With DFT-LDA, we obtain for a (100)-oriented surface of Sc2MoSi2 [No. 127] (13.3 Å film) an average DOS within approximately ±0.2 eV of the Fermi level of 0.806 states/eV per atom.
With DFT (r2SCAN), we obtain for CsHPtF6 [No. 5] (remark: doubtful) a b of 8.540 Å.
Calculations on a neutral Li interstitial in Ba2Zr6O13 [C2/m] (42-atom cell) with SOGGA yield an average DOS within approximately ±0.4 eV of the Fermi level of 0.243 states/eV per atom.
With rMS-RPBEl, we obtain for CaMn4Al8 [No. 139] (remark: not the ground state; doubtful) an average DOS within approximately ±0.4 eV of the Fermi level of 0.661 states/eV per atom.
With hybrid DFT (HSE06), we obtain for the (001) surface of TlAt [Fm-3m] (10.5 Å film) a surface formation energy of 0.07 J/m^2.
Calculations on La2Bi2O4I3Br [No. 107] with GW (G0W0 from r2SCAN) yield a strong optical absorption onset E_onset at 10 μm⁻¹ of 4.463 eV, a reflectance at 589 nm of 15.96 %, an index of refraction at 589 nm of 2.330, an Im(ñ) at 589 nm of 0.000, an index of refraction at 193 nm of 2.852 and an Im(ñ) at 193 nm of 1.711.
Calculations on a (110)-oriented surface of V2AuS4 [No. 44] (12.3 Å film) with r2SCAN+SOC yield an IP of 4.85 eV.
With DFT (r2SCAN), we obtain for K2RbAuBr2 [No. 44] an arithmetic mean of the Voigt and Reuss shear moduli of 7.25 GPa, a modulus of elasticity (Hill average) of 18.58 GPa, an alloy formation enthalpy from the Immm parent compounds Rb3AuBr2 and K3AuBr2 of 3.810 meV per atom, a ν (Hill average) of 0.282, an isotropic aggregate V_P of 2.518 km s⁻¹ and a polycrystalline transverse sound velocity of 1.388 km s⁻¹.
Calculations on GdFe2B2 [No. 139] with DFT (r2SCAN) yield an average DOS within approximately ±0.4 eV of the Fermi level of 0.569 states/eV per atom, a spin polarisation in the vicinity of the Fermi level of -43.35 % and a largest on-site spin moment of 6.832 μB.
Calculations on the (010) surface of LaCuO3 [Pbcm] (6.3 Å film) with HSE06+BSE (remark: doubtful) yield an E_b^exc of the direct-exciton ground state of 1.469 eV and a first bright exciton energy E_X of 1.329 eV.
Calculations on Cr2FeAl [F-43m] with PBEsol+DMFT yield a largest long-lived d-shell local moment in the paramagnetic state of 0.652 μB, a maximum equal-time d-shell moment of 2.088 μB and a ratio of the quasiparticle effective mass to the band mass of 1.584.
Calculations on a V_{Ca}^× center (next to 3 Al, 6 Ca and 5 Mg) in Ca3Mg2Al [No. 65] (36-atom cell, from the pure elements) with r2SCAN+D3(BJ)-ATM (remark: doubtful) yield a formation energy of 1.42 eV.
Calculations on MgLa2Ir3Ge4 [No. 21] with DFT (r2SCAN) yield an a of 6.117 Å, a b of 6.127 Å and a c of 10.38 Å.
Calculations on a Sn_{Sb} center (site 3 of 3) in Ga6PAs2Sb3 [No. 1] (1 in 6) with DFT (r2SCAN) yield a substitution energy E_sub of 0.72 eV.
Calculations on a Co_{Pd} center in Heusler TiPd2Sn (1 in 16) with hybrid DFT (HSE06) (remark: doubtful: it includes the strain energy of another functional's geometry) yield a substitution energy E_sub of 1.59 eV.
Calculations on a Cd_{Cu} center (site 1 of 2) in Cu2NiSnO4 [No. 10] (1 in 8) with DFT (r2SCAN) (remark: doubtful: the moment doesn't fit the electron count, so bands are partly filled on this k-mesh) yield a total spin magnetic moment of the cell of 7.868 μB and a largest on-site spin moment of 1.657 μB.
With hybrid DFT (HSE06), we obtain for Ba5Bi2O2 [No. 12] a calculated energy gap of 1.44 eV.
With DFT-LDA, we obtain for Mo4S2TeSe5 [No. 6] (remark: doubtful) a m_e* of 0.63 m_e.
With hybrid DFT (HSE06), we obtain for a V_{Ni}^× center in TaNiSi [No. 189] (27-atom cell, from the pure elements) (remark: doubtful: it includes the strain energy of another functional's geometry) a formation energy of 2.29 eV.
Calculations on Ni3Cu2Al [P-3m1] with DFT (PBEsol) yield an enthalpy of formation of -0.26 eV/atom.
Calculations on a (110)-oriented surface of MnFe2PtNi2 [No. 99] (5.6 Å film) with DFT (PBEsol) (remark: not the ground state) yield an average distance from each atom to its closest neighbor of 2.447 Å, a height difference between the highest and lowest nuclei in the film of 4.234 Å and a shortest interatomic distance d_min of 2.365 Å.
Calculations on a Mn_{Ta} center in TaNb2Al [No. 123] (1 in 8) with hybrid DFT (HSE06) yield a substitution energy E_sub of 2.43 eV.
Calculations on a sheet of PtS2 [P63mc] (4 layers) with rev-vdW-DF2 (remark: doubtful) yield a CBM depth below vacuum of 5.27 eV.
With BEEF-vdW, we obtain for a (110) thin film of Ta5Nb4Pt (about 9 Å thick ({110} on the underlying cubic axes)) a vacuum work function of 4.80 eV.